LaPtCuGe2 (I-4m2) by DFT-r2SCAN => electrons per atom (filled shells, Cu 3d) 9.7, band centre from the Fermi level (filled shells, Cu 3d) -3.17 eV, electrons per atom (filled shells, Ge 4s) 1.4, band centre from the Fermi level (filled shells, Ge 4s) -9.08 eV, electrons per atom (filled shells, Ge 4p) 3.0, band centre from the Fermi level (filled shells, Ge 4p) -3.41 eV
Rb3AmO4 (P2/c) by DFT-HSE06 => theoretical band gap 2.04 eV
Ba1 In2 O6 Sr2 (I4mm) by DFT-r2SCAN => gap slope with pressure 16.0 meV/GPa, theoretical gap slope with log volume -1.69 eV, theoretical least direct gap slope with log volume -2.67 eV, hydrostatic bulk modulus 106 GPa
Al8 Hf3 Ta1 (R3m) by DFT-r2SCAN => elastic constant (C11) 269 GPa, elastic constant (C12) 65.1 GPa, elastic constant (C13) 71.2 GPa, elastic constant (C33) 262 GPa, elastic constant (C44) 108 GPa, elastic constant (C14) 9.0 GPa
Co1 Ir1 Ru1 V1 (Pmmm) by DFT-r2SCAN => states at Fermi level with spin-orbit coupling 0.90 per eV per atom, cohesive energy with spin-orbit coupling 5.69 eV/atom
I2 Sr2 Te1 (P3̄m1) by r2SCAN+rVV10 => hole mass (in the ab plane) 1.1 m_e, hole mass (along c) 6.1 m_e
Au3 Ge2 (Cmcm) by DFT-r2SCAN => nearest neighbours (Au–Ge) 2.62 Å
Br6 Cr1 Ti1 (C2/c) by r2SCAN+U+rVV10 => nearest neighbours (Cr–Br) 2.51 Å, nearest neighbours (Ti–Br) 2.57 Å
Ir1 La1 Pt1 (Imma) by DFT-r2SCAN => bulk modulus 130 GPa
HfTi4N4 (I4/m) by DFT-r2SCAN => electrons per atom (filled shells, Hf 5d) 2.7, band centre from the Fermi level (filled shells, Hf 5d) -3.21 eV, electrons per atom (filled shells, Ti 3d) 2.6, band centre from the Fermi level (filled shells, Ti 3d) -3.42 eV, electrons per atom (filled shells, N 2p) 4.2, band centre from the Fermi level (filled shells, N 2p) -5.58 eV
Zr3PtAl3Si2 (P-62m) by DFT-r2SCAN => states at the Fermi level per eV per atom of its element (Zr 4d) 1.25, states at the Fermi level per eV per atom of its element (Pt 5d) 0.34, states at the Fermi level per eV per atom of its element (Al 3p) 0.23, states at the Fermi level per eV per atom of its element (Si 3p) 0.15
NiRuAs (F-43m) by DFT-r2SCAN => states at the Fermi level per eV per atom of its element (Ni 3d) 0.39, states at the Fermi level per eV per atom of its element (Ru 4d) 0.75, states at the Fermi level per eV per atom of its element (As 4s) 0.035, states at the Fermi level per eV per atom of its element (As 4p) 0.13
Cu1 P15 (P1̄) by r2SCAN+rVV10 => hole mass (at 30° from [11−1]) 0.58 m_e, hole mass (at 20° from [1−10]) 2.2 m_e, hole mass (at 13° from [101]) 3.5 m_e
Sr3Au8Al3 (C2/m) by DFT-r2SCAN => states at the Fermi level per eV per atom of its element (Sr 4d) 0.45, states at the Fermi level per eV per atom of its element (Au 5d) 0.073, states at the Fermi level per eV per atom of its element (Al 3p) 0.59
C₁₂H₁₆N₄Na (C2/c) by r2SCAN+rVV10 => bulk modulus 11 GPa
C₈H₈O₁₄P₂Sn₄ (P2₁/c) by r2SCAN+rVV10 => shear modulus 14.8 GPa, Young's modulus 36.0 GPa, Poisson ratio 0.22, density 3.29 g/cm³, hydrostatic bulk modulus 20.7 GPa, universal anisotropy index 0.38